* SrPtAl2Si (space group I4mm), (100) surface, film 12.6 angstroms in thickness: r2SCAN DOS within ~0.2 eV of EF 0.350 states/eV per atom
* Sc4PdGa3 (space group P4/mmm), (110) surface, film 7.0 angstroms in thickness: PBEsol DOS within ~0.2 eV of EF 1.112 states/eV per atom
* VCo5 (space group Cmmm), (100) surface, 8.7 Å film: vdW-DF-cx (remark: doubtful) DOS within ~0.2 eV of EF 1.366 states/eV per atom, spin polarization near the Fermi level -53.29 %, max. atomic spin moment ms 1.550 μB
* Ag2V3S6Se (space group P-62m), (10-10) surface, film 4.7 angstroms in thickness: PBEsol DOS within ~0.2 eV of EF 0.634 states/eV per atom
* Si2CGe (space group Fmm2): LDA DOS within ~0.2 eV of EF 0.065 states/eV per atom
* Mg2Y3Sc (space group P4/mmm), (101) surface, 10.4 Å film: r2SCAN+SOC DOS within ~0.2 eV of EF 1.391 states/eV per atom
* marcasite-type NiAs2, (100) surface, film 11.8 angstroms in thickness: r2SCAN DOS within ~0.2 eV of EF 0.299 states/eV per atom
* BaAuO2 (space group R-3m), (11-20) surface, film 8.4 angstroms in thickness: r2SCAN DOS within ~0.2 eV of EF 1.641 states/eV per atom
* Ir5Pt (space group P4/mmm): N12 DOS within ~0.2 eV of EF 1.089 states/eV per atom
* HfPdSi (space group P2_1/m), (010) surface, film 7.8 angstroms in thickness: r2SCAN DOS within ~0.2 eV of EF 0.489 states/eV per atom
* GaAl3N3As (space group P3m1): rev-vdW-DF2 DOS within ~0.2 eV of EF 0.126 states/eV per atom
* Ti2WCu (space group P4/mmm), (110) surface, 4.5 Å film: vdW-DF2 DOS within ~0.2 eV of EF 0.904 states/eV per atom